Mg2PdAuAl (C2/c) was studied in optB86b-vdW (remark: doubtful: it includes the strain energy of another functional's geometry), where its enthalpy of formation equals -0.6 eV per atom.
Within GGA-PBEsol, trigonal La₆Cu₂SiGeSe₁₄ (P3) is found to have an enthalpy of formation of -1.4 eV per atom.
Within r²SCAN+D3(BJ)-ATM, monoclinic ZnAl₂SeS₃ (Cm) (remark: doubtful: it includes the strain energy of another functional's geometry) is found to have an enthalpy of formation of -1.2 eV per atom.
Within GGA-PBEsol, tetragonal intermetallic ScZnIn₂ (P4/mmm) is found to have an enthalpy of formation of -0.4 eV per atom.
tetragonal BaAgSi₃ (barium silver silicide) (I4mm) was studied in HSE, where its enthalpy of formation equals -0.2 eV per atom.
rhombohedral GaAl₃PSb₃ (R3m) was studied in GGA-PBEsol, where its enthalpy of formation equals -0.1 eV per atom.
BaSrGe (F-43m) was studied in AM05, where its enthalpy of formation equals -0.4 eV per atom.
Within LAK, InGa2NSb2 (Cm) (remark: doubtful: it includes the strain energy of another functional's geometry) is found to have an enthalpy of formation of 0.0 eV per atom.
orthorhombic ZrMoSi (zirconium molybdenum silicide) (Fmmm) was studied in PET-OMAD-S (machine-learned potential), where its enthalpy of formation equals -0.6 eV per atom.
monoclinic LaBiO₂Se (P2₁/m) was studied in r²SCAN+D3(BJ) (remark: doubtful: it includes the strain energy of another functional's geometry), where its enthalpy of formation equals -2.2 eV per atom.
Within GGA-PBEsol, hexagonal intermetallic RuNi₂Cu (P6̄m2) is found to have an enthalpy of formation of 0.1 eV per atom.
Within LAK, Ag2Si (P4/nmm) is found to have an enthalpy of formation of 0.5 eV per atom.
Pb5STe4 (R-3m) was studied in r²SCAN+rVV10 (remark: doubtful: it includes the strain energy of another functional's geometry), where its enthalpy of formation equals -0.5 eV per atom.
trigonal AlInW₂O₈ (aluminum indium tungsten oxide) (P3̄m1) was studied in GGA-PBEsol, where its enthalpy of formation equals -2.2 eV per atom.
Within HSE, tetragonal Hf₂CO (P4/nmm) is found to have an enthalpy of formation of -1.6 eV per atom.
rhombohedral Cs₃Na₃As₂ (cesium sodium arsenide) (R3̄m) was studied in HSE, where its enthalpy of formation equals -0.4 eV per atom.